Computed values

α-cristobalite SiO2(101) surface with 4.9 single silanol groups per nm², N atom (in C2H9N2Si; bonded to H, N and Si) of the adsorbed product of the step O-SiMe2(NMe2)* + N2H4 → O-SiMe2(NHNH2)* + HNMe2 (earlier: SiMe2(NMe2)2 binds at O-H and loses NMe2 as HNMe2), surface coverage 0.61 nm⁻² / HSE06 ΔSCF on r2SCAN+rVV10 geometries (remark: its lab check passed, but had no case like this; the product may have lower forms) / N 1s core-level binding energy (CLBE, from the surface's pre-adsorption vacuum level, aligned to one measured peak) 405.03 eV
amorphous InGaZnO4 of low density (5.24 g/cm³), O atom (bonded to 4 In; 3.36 Å from the defect) at interstitial H (charge -1; as a hydroxyl; nearest metals Ga at 2.5 Å, In at 2.6 Å, In at 2.9 Å, Ga at 2.9 Å and In at 3.0 Å) / r2SCAN meta-GGA (remark: not checked against measurements; a learned potential made the glass; metals trap two of the electrons, and in HSE06 such forms are almost never as stable as charge +1; includes a lasting rearrangement of the glass; without the cell's charged background, about 0.2 eV higher per unit of positive charge; with the core hole its sign may differ) / ΔE_B(O 1s, initial state) with respect to the pristine-film O average 0.00 eV / initial-state O 1s core-level shift (CLS) from the same atom's binding energy in the pristine structure 0.00 eV
pristine Ru(0001), reaction Hf(MeCp)2Me(OMe) → C14H19HfO* + H* (by C-H scission; Hf(MeCp)2Me(OMe) = methoxo(methyl)bis(methylcyclopentadienyl)hafnium) at a full inhibitor layer of (dimethylamino)trimethylsilane (bound by SiMe3(NMe2) → SiC5H14N* + ½ H2; 1.9 per nm²), 1.57 nm² surface unit cell, gas-phase pressure of 10 Pa / transition-state theory on optB88-vdW//r2SCAN+rVV10 (remark: not checked against measurements; an unconfirmed saddle; assumes that the H is carried off; the inhibitors move aside, over an unknown barrier; with estimated vibrations) / log10 of the net turnover frequency in s⁻¹ at 150 °C, neglecting competing reactions -5.2 / log10 of the net turnover frequency in s⁻¹ at 250 °C, neglecting competing reactions -5.1 / log10 of the net turnover frequency in s⁻¹ at 350 °C, neglecting competing reactions -5.0
ZnO, O monovacancy complexed with Cu incorporated on the Zn sublattice, charge +2, spin 1/2, about Cs symmetry, nucleus: Zn with 4 O at 1.95 to 1.97 Å, 3.33 Å from the atom with the most spin, mean of 2 alike / r2SCAN on HSE06 geometries (remark: the isotropic part lacks core polarization) / a_iso(⁶⁷Zn) -2.07 MHz / b(⁶⁷Zn) (hyperfine convention A∥ = a + 2b) 0.38 MHz
nitrided SiO2/4H-SiC (polar faces), C atom (bonded to 1 O at 1.57 Å and 3 Si at 1.92 to 2.00 Å; 2.0 Å from the defect's centre; 0.8 Å into the 4H-SiC from the interface at the C face (000-1) of 4H-SiC) at interstitial H (charge +1; 0.8 Å into the amorphous SiO2 from the interface at the C face (000-1) of 4H-SiC) in a stack / HSE06 ΔSCF (remark: atoms' shifts narrowly missed their lab check; one small model of the interface) / E_B(C 1s, with defect) − E_B(C 1s, same atom without defect) 0.96 eV
InP, native P interstitial, spin-1/2 center with charge 0, near-Cs symmetry / PBEsol on HSE06 geometries / spin population summed over all In atoms 0.13 electrons / spin population summed over all P atoms 0.87 electrons
Al2O3 on InGaZnO4 (both amorphous), O atom (bonded to 1 Ga at 1.86 Å, 2 Zn at 1.95 to 2.30 Å and 1 In at 2.22 Å; 6.7 Å into the amorphous InGaZnO4 from the interface) in a stack / r2SCAN ΔSCF on HSE06 geometries (remark: atoms' shifts narrowly missed their lab check; one small model of the interface) / O 1s core-level shift with respect to the mean binding energy in the a-InGaZnO4 interior 0.99 eV
aqueous conversion of [MoOF2(OH)2]⁻ (distorted trigonal bipyramidal, doublet) to [MoOF2(OH)2(H2O)]⁻ (octahedral, doublet), liquid water as the balancing species / PBE0-D3(BJ)/SMD//B3LYP-D4 with no outer waters (remark: not checked against measurements) / standard Gibbs energy change at 25 °C 14.4 kJ/mol
CCCHO adsorbed on the Mo (321) facet / r2SCAN+rVV10//rev-vdW-DF2 (remark: the same calculation in rev-vdW-DF2 missed its lab check) / formation energy taking CH4(g), H2O(g) and H2(g) as reference states 2.27 eV
a-TiO2 with a surface OH coverage of 4.1 per nm², MoCl5 adsorbed on a full inhibitor layer of trimethoxy(propyl)silane (bound by Si(nPr)(OMe)3 + H* → SiC5H13O2* + CH4O; 2.0 per nm²), less one molecule per cell,, supercell area of 1.46 nm² / optB88-vdW//r2SCAN+rVV10 (remark: not checked against measurements; one patch of a glass that a learned potential made) / non-dissociative adsorption energy (negative if bound) -1.54 eV
p(2×2) asymmetric-dimer reconstruction of clean Si(100), O atom (bonded to H and C, and to Si of the surface) of intact adsorbed iPrOH, surface coverage 0.85 nm⁻² / r2SCAN+rVV10 / interatomic distance between bonded O and H atoms 0.97 Å / interatomic distance between bonded O and C atoms 1.50 Å / adsorbate–surface O–Si bond length 1.86 Å / perpendicular height above the outermost heavy atom of the adsorbate-free substrate 1.3 Å
bare Rh(111), Cl atom (bonded to Mo) of intact adsorbed MoO2Cl2, coverage 1.01 per nm² / r2SCAN+rVV10 (remark: at best metastable, as a reacted form is lower) / interatomic distance between bonded Cl and Mo atoms 2.31 Å / perpendicular height above the outermost heavy atom of the adsorbate-free substrate 4.6 Å